First-principles data

## zinc-blende BeSe [F-43m, cubic]
r2SCAN's bands and phonons, by Fröhlich's formula results
Fröhlich polaron coupling constant for the carrier type with stronger coupling, using phonons from r2SCAN: 0.5